Crystal & Space group & Case & Functional & Remark & Result \\
\hline
rhombohedral Nb₂W₃Mo₂ & R-3m & neutral molybdenum antisite on the niobium site (Mo_Nb), 28-atom cell, μi = μi(pure element) & hybrid DFT (HSE06) & doubtful: it includes the strain energy of another functional's geometry & ΔEf 0.29 eV \\
(100) tetragonal Na₃CrO₄ surface & I-42m & 5.0 Å thin film & DFT (r2SCAN) & - & electron affinity (EA) 2.07 eV \\
hexagonal Mg₃La₃Au₂In & P-62m & - & DFT (r2SCAN) & - & atomic volume 26.1 A^3/atom \\
orthorhombic Zr₃GeN & Cmcm & nitrogen-site carbon (C_N), 1/6 substitution & DFT-PBEsol & - & substitution energy E_sub 2.04 eV \\
NiCu2 & P-3m1 & neutral Ni vacancy, 27-atom cell & DFT (r2SCAN) & doubtful & total magnetic moment per cell 4.058 μ_B \\
HfZr2Cu & P4/mmm & (110) surface, 4.4 Å film & mBEEF & - & electronic density of states near the Fermi level (within about 0.2 eV) 1.026 states/eV per atom \\
Ag2SiTe3 & P21/c & (010) surface, 3.6 Å film & WC & - & ionization energy 5.28 eV \\
orthorhombic ordered CdS₀.₂₅Se₀.₇₅ & Amm2 & - & MACE-MPA-0 (machine-learned potential) & - & GH 13.03 GPa; VRH Young's modulus 35.36 GPa; isotropic Poisson ratio (VRH) 0.357; aggregate compressional wave velocity VP 3.390 km/s; transverse elastic wave velocity in the polycrystal 1.598 km/s; elastic Debye temperature θD 173.8 K \\